According to HSE06 on r²SCAN geometries, an O atom (bonded to 3 In and 1 Zn; 2.59 Å from the defect) at an O vacancy holding one H (charge -1; as H on metal; the missing O was bonded to 3 In and 1 Ga; nearest metals In at 2.2 Å, In at 2.2 Å, Ga at 2.6 Å, In at 2.9 Å and In at 3.0 Å) in amorphous InGaZnO_x (In/Ga/Zn molar ratio 4/1/1) (remark: such values missed their lab check; a learned potential made the glass; metals trap two of the electrons, and in HSE06 such forms are almost never as stable as charge +1; includes a lasting rearrangement of the glass) has a ¹⁷O QCC (C_Q) of 3.47 MHz. At the r2SCAN meta-GGA level, an O atom (bonded to 2 In, 1 Ga and 1 Zn; to 1 In, 1 Ga and 1 Zn without the defect; 2.90 Å from the defect) at interstitial H (charge +1; as a hydroxyl; nearest metals In at 2.5 Å, Zn at 2.5 Å, Zn at 2.5 Å, Ga at 2.7 Å and Ga at 3.0 Å) in amorphous In-Ga-Zn oxide (In:Ga:Zn = 3:1:2) (remark: such values missed their lab check; a learned potential made the glass) shows a ¹⁷O QCC (C_Q) of 2.81 MHz and an asymmetry ηQ of the quadrupole coupling tensor of 0.49. At the HSE06 on r²SCAN geometries level, an O atom (bonded to 1 In, 1 Ga and 1 Zn at 1.78 to 2.06 Å) in amorphous InGaZnO₄ with a low mass density of 4.75 g cm⁻³ (quenched structure 1, no defects) (remark: such values missed their lab check; a learned potential made the glass) shows a ¹⁷O QCC (C_Q) of 4.82 MHz. At the r2SCAN meta-GGA level, an O atom (bonded to 1 Ga and 2 Zn at 1.83 to 1.98 Å) in amorphous InGaZnO_x (In/Ga/Zn molar ratio 1/3/6) (quenched structure 4, no defects) (remark: such values missed their lab check; a learned potential made the glass) shows a ¹⁷O QCC (C_Q) of 5.79 MHz and an asymmetry ηQ of the quadrupole coupling tensor of 0.64. According to LAK on r²SCAN geometries, an O atom (bonded to 1 In and 3 Zn; 3.17 Å from the defect) at interstitial H (charge -1; as a hydroxyl; nearest metals Zn at 2.4 Å, Zn at 2.5 Å, Zn at 2.6 Å, In at 2.8 Å and Zn at 3.1 Å) in amorphous In-Ga-Zn oxide (In:Ga:Zn = 1:1:2) (remark: such values missed their lab check; a learned potential made the glass; it may ionize in a larger cell; metals trap two of the electrons, and in HSE06 such forms are almost never as stable as charge +1) has a ¹⁷O QCC (C_Q) of -2.18 MHz. At the LAK on r²SCAN geometries level, an O atom (bonded to 2 In and 2 Ga; 3.86 Å from the defect) at an O vacancy holding two H (charge 0; as two H on metals; the missing O was bonded to 3 In; nearest metals In at 1.9 Å, In at 2.1 Å, In at 2.1 Å, In at 3.7 Å and In at 3.7 Å) in amorphous indium gallium oxide with an atomic In:Ga ratio of 3:1 (remark: such values missed their lab check; a learned potential made the glass; the sign means little, as η is near 1) shows a ¹⁷O QCC (C_Q) of -2.80 MHz. According to r2SCAN meta-GGA, an O atom (bonded to 3 In and 1 Zn; 3.79 Å from the defect) at interstitial H (charge +1; as a hydroxyl; nearest metals In at 2.4 Å, In at 2.6 Å, Ga at 2.7 Å, In at 3.1 Å and In at 3.3 Å) in amorphous InGaZnO_x (In/Ga/Zn molar ratio 2/2/1) (remark: such values missed their lab check; a learned potential made the glass; includes a lasting rearrangement of the glass) has a ¹⁷O QCC (C_Q) of -1.79 MHz and an asymmetry ηQ of the quadrupole coupling tensor of 0.69. According to LAK on r²SCAN geometries, an O atom (bonded to 2 Ga and 1 Zn; 1.46 Å from the defect) at interstitial H (charge +1; as a hydroxyl; nearest metals Ga at 2.3 Å, Zn at 2.3 Å, Ga at 2.4 Å, Ga at 2.6 Å and Zn at 2.8 Å) in amorphous gallium zinc oxide with an atomic Ga:Zn ratio of 1:1 (remark: such values missed their lab check; a learned potential made the glass) has a ¹⁷O QCC (C_Q) of -3.43 MHz. According to HSE06 on r²SCAN geometries, an O atom (bonded to 1 In and 2 Ga; 3.52 Å from the defect) at an O vacancy holding one H (charge -1; as H on metal; the missing O was bonded to 3 Ga; nearest metals Ga at 1.9 Å, Ga at 2.0 Å, Ga at 2.6 Å, Ga at 3.2 Å and Ga at 3.4 Å) in amorphous indium gallium oxide with an atomic In:Ga ratio of 1:5 (remark: such values missed their lab check; a learned potential made the glass; metals trap two of the electrons, and in HSE06 such forms are almost never as stable as charge +1; the sign means little, as η is near 1) has a ¹⁷O QCC (C_Q) of 4.83 MHz. According to r2SCAN meta-GGA, an O atom (bonded to 2 In and 2 Zn; 2.56 Å from the defect) at interstitial H (charge -1; as H on metal; nearest metals In at 1.9 Å, In at 1.9 Å, Ga at 2.7 Å, Zn at 3.0 Å and Zn at 3.0 Å) in amorphous InGaZnO_x (In/Ga/Zn molar ratio 3/1/1) (remark: such values missed their lab check; a learned potential made the glass; usually not the lowest form at this charge; includes a lasting rearrangement of the glass) has a ¹⁷O QCC (C_Q) of -2.19 MHz and an asymmetry ηQ of the quadrupole coupling tensor of 0.88. At the r2SCAN meta-GGA level, an O atom (bonded to 3 In and 1 Zn; 2.85 Å from the defect) at interstitial H (charge -1; as H on metal; nearest metals Zn at 1.9 Å, In at 2.0 Å, In at 2.2 Å, Zn at 3.2 Å and Ga at 3.3 Å) in amorphous In-Ga-Zn oxide (In:Ga:Zn = 5:1:6) (remark: such values missed their lab check; a learned potential made the glass; usually not the lowest form at this charge) shows a ¹⁷O QCC (C_Q) of 2.61 MHz and an asymmetry ηQ of the quadrupole coupling tensor of 0.47. According to r2SCAN meta-GGA, an O atom (bonded to 1 In, 1 Ga and 2 Zn; to 1 In, 1 Ga and 1 Zn without the defect; 2.80 Å from the defect) at an O vacancy holding two H (charge 0; as two H on metals; the missing O was bonded to 2 In and 2 Ga; nearest metals Ga at 1.7 Å, Ga at 2.2 Å, In at 2.4 Å, In at 2.4 Å and Zn at 3.6 Å) in amorphous InGaZnO_x (In/Ga/Zn molar ratio 4/2/3) (remark: such values missed their lab check; a learned potential made the glass) has a ¹⁷O QCC (C_Q) of 3.49 MHz and an asymmetry ηQ of the quadrupole coupling tensor of 0.51. According to LAK on r²SCAN geometries, an O atom (bonded to 3 In and 1 Ga; 2.89 Å from the defect) at an O vacancy holding one H (charge +1; as H on metal; the missing O was bonded to 1 In and 2 Ga; nearest metals Ga at 2.1 Å, Ga at 2.5 Å, In at 3.1 Å, Ga at 3.2 Å and Ga at 3.6 Å) in amorphous indium gallium oxide with an atomic In:Ga ratio of 2:1 (remark: such values missed their lab check; a learned potential made the glass) has a ¹⁷O QCC (C_Q) of 3.24 MHz. According to HSE06 on r²SCAN geometries, an O atom (bonded to 2 In and 2 Zn at 1.92 to 2.43 Å) in amorphous indium zinc oxide with an atomic In:Zn ratio of 1:3 (quenched structure 3, no defects) (remark: such values missed their lab check; a learned potential made the glass) has a ¹⁷O QCC (C_Q) of -2.54 MHz. At the LAK on r²SCAN geometries level, an O atom (bonded to 2 Ga and 1 Zn at 1.83 to 2.06 Å) in amorphous InGaZnO_x (In/Ga/Zn molar ratio 1/3/2) (quenched structure 3, no defects) (remark: such values missed their lab check; a learned potential made the glass) shows a ¹⁷O QCC (C_Q) of 3.88 MHz. At the LAK on r²SCAN geometries level, an O atom (bonded to 1 In, 1 Ga and 2 Zn; 2.99 Å from the defect) at an O vacancy holding one H (charge -1; as H on metal; the missing O was bonded to 2 In and 2 Ga; nearest metals Ga at 2.0 Å, In at 2.1 Å, In at 2.2 Å, Ga at 2.2 Å and In at 3.5 Å) in amorphous InGaZnO_x (In/Ga/Zn molar ratio 3/2/1) (remark: such values missed their lab check; a learned potential made the glass; metals trap two of the electrons, and in HSE06 such forms are almost never as stable as charge +1) shows a ¹⁷O QCC (C_Q) of -3.47 MHz. At the r2SCAN meta-GGA level, an O atom (bonded to 1 Ga and 3 Zn; to 3 Zn without the defect; 3.99 Å from the defect) at an O vacancy holding one H (charge -1; as H on metal; the missing O was bonded to 1 Ga and 3 Zn; nearest metals Zn at 1.5 Å, Zn at 1.6 Å, Zn at 1.8 Å, Zn at 2.0 Å and Zn at 3.3 Å) in amorphous Ga-Zn oxide (Ga:Zn = 1:2) (remark: such values missed their lab check; a learned potential made the glass; metals trap two of the electrons, and in HSE06 such forms are almost never as stable as charge +1) shows a ¹⁷O QCC (C_Q) of 2.66 MHz and an asymmetry ηQ of the quadrupole coupling tensor of 0.14. According to LAK on r²SCAN geometries, an O atom (bonded to 4 In; 3.48 Å from the defect) at interstitial H (charge -1; as H on metal; nearest metals In at 1.9 Å, In at 1.9 Å, In at 2.7 Å, In at 2.7 Å and In at 3.4 Å) in In₂O₃ with an amorphous structure (remark: such values missed their lab check; a learned potential made the glass; usually not the lowest form at this charge; includes a lasting rearrangement of the glass) has a ¹⁷O QCC (C_Q) of -2.57 MHz. According to r2SCAN meta-GGA, an O atom (neighbours Ga at 1.85 Å (which has 4 O), Zn at 1.90 Å (4 O), In at 2.22 Å (4 O), In at 2.32 Å (6 O); 3.49 Å from the defect) at an O vacancy holding one H (charge +1; as H on metal; the missing O was bonded to 1 In and 2 Ga; nearest metals In at 1.9 Å, Ga at 2.4 Å, Ga at 2.7 Å, Zn at 3.2 Å and Zn at 3.3 Å) in amorphous InGaZnO_x (In/Ga/Zn molar ratio 2/1/1) (remark: such values missed their lab check; a learned potential made the glass; the sign means little, as η is near 1) has a ¹⁷O QCC (C_Q) of 0.62 MHz and an asymmetry ηQ of the quadrupole coupling tensor of 0.77. At the HSE06 on r²SCAN geometries level, an O atom (bonded to 3 Ga; 3.22 Å from the defect) at an O vacancy holding one H (charge -1; as H on metal; the missing O was bonded to 3 Ga; nearest metals Ga at 1.5 Å, Ga at 1.7 Å, Ga at 2.2 Å, Ga at 2.9 Å and Ga at 3.4 Å) in Ga₂O₃ with an amorphous structure (remark: such values missed their lab check; a learned potential made the glass; metals trap two of the electrons, and in HSE06 such forms are almost never as stable as charge +1; includes a lasting rearrangement of the glass) shows a ¹⁷O QCC (C_Q) of 6.22 MHz. At the r2SCAN meta-GGA level, an O atom (bonded to 3 In at 2.04 to 2.10 Å) in amorphous In-Zn oxide (In:Zn = 5:1) (defect-free, quenched sample 1) (remark: such values missed their lab check; a learned potential made the glass) shows a ¹⁷O QCC (C_Q) of 5.03 MHz and an asymmetry ηQ of the quadrupole coupling tensor of 0.18. According to r2SCAN meta-GGA, an O atom (bonded to 3 Ga at 1.84 to 1.98 Å) in amorphous indium gallium oxide with an atomic In:Ga ratio of 1:2 (quenched structure 1, no defects) (remark: such values missed their lab check; a learned potential made the glass) has a ¹⁷O QCC (C_Q) of 3.96 MHz and an asymmetry ηQ of the quadrupole coupling tensor of 0.80. At the LAK on r²SCAN geometries level, an O atom (bonded to 2 In and 2 Zn; 2.73 Å from the defect) at an O vacancy holding one H (charge -1; as H on metal; the missing O was bonded to 1 In, 1 Ga and 1 Zn; nearest metals Ga at 2.0 Å, In at 2.1 Å, Zn at 2.4 Å, In at 3.2 Å and Zn at 3.5 Å) in amorphous In-Ga-Zn oxide (In:Ga:Zn = 1:1:4) (remark: such values missed their lab check; a learned potential made the glass; it may ionize in a larger cell; metals trap two of the electrons, and in HSE06 such forms are almost never as stable as charge +1) shows a ¹⁷O QCC (C_Q) of 3.43 MHz. According to r2SCAN meta-GGA, an O atom (bonded to 1 Ga and 2 Zn; 3.39 Å from the defect) at interstitial H (charge -1; as H on metal; nearest metals Ga at 1.6 Å, Zn at 2.0 Å, Zn at 2.8 Å, Zn at 2.9 Å and Zn at 3.1 Å) in amorphous Ga-Zn oxide (Ga:Zn = 1:5) (remark: such values missed their lab check; a learned potential made the glass; usually not the lowest form at this charge; includes a lasting rearrangement of the glass) has a ¹⁷O QCC (C_Q) of 4.94 MHz and an asymmetry ηQ of the quadrupole coupling tensor of 0.36. At the HSE06 on r²SCAN geometries level, an O atom (bonded to 1 In and 2 Ga at 1.84 to 2.09 Å) in amorphous indium gallium oxide with an atomic In:Ga ratio of 1:1 (quenched structure 4, no defects) (remark: such values missed their lab check; a learned potential made the glass) shows a ¹⁷O QCC (C_Q) of 5.93 MHz. According to r2SCAN meta-GGA, an O atom (bonded to 1 In, 1 Ga and 2 Zn; 3.09 Å from the defect) at an O vacancy (charge +2; the missing O was bonded to 2 In and 2 Zn; nearest metals In at 2.4 Å, Zn at 2.5 Å, Zn at 2.5 Å, In at 2.7 Å and Zn at 3.0 Å) in amorphous InGaZnO_x (In/Ga/Zn molar ratio 5/1/3) (remark: such values missed their lab check; a learned potential made the glass) has a ¹⁷O QCC (C_Q) of 2.62 MHz and an asymmetry ηQ of the quadrupole coupling tensor of 0.75. At the r2SCAN meta-GGA level, an O atom (bonded to 3 Ga at 1.85 to 1.95 Å) in amorphous InGaZnO_x (In/Ga/Zn molar ratio 2/3/1) (quenched structure 1, no defects) (remark: such values missed their lab check; a learned potential made the glass) shows a ¹⁷O QCC (C_Q) of 5.80 MHz and an asymmetry ηQ of the quadrupole coupling tensor of 0.23.